{"formula": "Sr2CdAs2", "sg": "Cmc21, #36", "xc": "r2SCAN meta-GGA", "calculated density [g cm⁻³]": 5.01, "energy relative to the most stable decomposition products [meV per atom]": -77, "E_coh [eV atom⁻¹]": 3.23}
{"formula": "Pt3TlAs", "sg": "P4mm, #99", "xc": "r2SCAN meta-GGA", "calculated density [g cm⁻³]": 15.18, "energy relative to the most stable decomposition products [meV per atom]": -33, "E_coh [eV atom⁻¹]": 4.69, "N(EF) [per eV per atom]": 0.18}
{"formula": "Ni2Zn2Ge", "sg": "P-3m1, #164", "xc": "DFT (PBEsol)", "calculated density [g cm⁻³]": 8.00, "energy relative to the most stable decomposition products [meV per atom]": 29, "N(EF) [per eV per atom]": 0.43}
{"formula": "LiTiSi2O6 clinopyroxene", "sg": "C2/c, #15", "xc": "r2SCAN meta-GGA", "calculated density [g cm⁻³]": 3.23, "energy relative to the most stable decomposition products [meV per atom]": 1, "E_coh [eV atom⁻¹]": 6.24}
{"formula": "MnGe2Se4", "sg": "R-3m, #166", "xc": "r2SCAN meta-GGA", "calculated density [g cm⁻³]": 5.44, "energy relative to the most stable decomposition products [meV per atom]": 57, "E_coh [eV atom⁻¹]": 3.43, "N(EF) [per eV per atom]": 0.25}
{"formula": "tetragonal ZrF4", "experimental value": "ZrF4 (C2/c): density = 4.6 g/cm³ (289 K), cohesive energy = 5.85 eV per atom (heats of formation)", "xc": "r2SCAN meta-GGA", "calculated density [g cm⁻³]": 4.58, "energy relative to the most stable decomposition products [meV per atom]": -1165, "E_coh [eV atom⁻¹]": 5.89}
{"formula": "Sc3Zn2Al", "sg": "Cmmm", "xc": "r2SCAN+rVV10", "calculated density [g cm⁻³]": 4.36, "energy relative to the most stable decomposition products [meV per atom]": 0, "E_coh [eV atom⁻¹]": 3.73, "N(EF) [per eV per atom]": 0.79}
{"formula": "SrBiBS4", "sg": "C2/m, #12", "xc": "r2SCAN+rVV10", "calculated density [g cm⁻³]": 4.48, "energy relative to the most stable decomposition products [meV per atom]": 18, "E_coh [eV atom⁻¹]": 4.35}
{"formula": "Cd4O3Se", "sg": "I-42m", "xc": "r2SCAN meta-GGA", "calculated density [g cm⁻³]": 6.42, "energy relative to the most stable decomposition products [meV per atom]": 114, "E_coh [eV atom⁻¹]": 2.92}
{"formula": "CaAg2GeSe4", "sg": "I222, #23", "xc": "r2SCAN+rVV10", "calculated density [g cm⁻³]": 5.49, "energy relative to the most stable decomposition products [meV per atom]": 45, "E_coh [eV atom⁻¹]": 3.64}
{"formula": "wurtz-stannite Cu2HgSiS4", "experimental value": "density = 5.2271 g/cm³ (orthorhombic, X-ray density)", "xc": "r2SCAN meta-GGA", "calculated density [g cm⁻³]": 5.24, "energy relative to the most stable decomposition products [meV per atom]": -1, "E_coh [eV atom⁻¹]": 3.58}
{"formula": "CuGaTeSe", "sg": "I212121, #24", "xc": "r2SCAN meta-GGA", "calculated density [g cm⁻³]": 5.75, "energy relative to the most stable decomposition products [meV per atom]": 24, "E_coh [eV atom⁻¹]": 3.32}
{"formula": "Ho3O4I", "sg": "Cmcm, #63", "xc": "r2SCAN meta-GGA", "calculated density [g cm⁻³]": 8.15, "energy relative to the most stable decomposition products [meV per atom]": 20}
{"formula": "CaAl2O4", "sg": "P21/m", "experimental value": "CaAl2O4 (orthorhombic): density = 2.98 g/cm³ (single crystal)", "xc": "r2SCAN+rVV10", "calculated density [g cm⁻³]": 3.66, "energy relative to the most stable decomposition products [meV per atom]": -17, "E_coh [eV atom⁻¹]": 6.40}
{"formula": "Ba3Y4O9", "sg": "R32, #155", "xc": "r2SCAN meta-GGA", "calculated density [g cm⁻³]": 5.55, "energy relative to the most stable decomposition products [meV per atom]": 24, "E_coh [eV atom⁻¹]": 6.47}
{"formula": "Ti2V(PO4)3", "sg": "R-3c", "xc": "r2SCAN+U", "calculated density [g cm⁻³]": 3.23, "energy relative to the most stable decomposition products [meV per atom]": 15}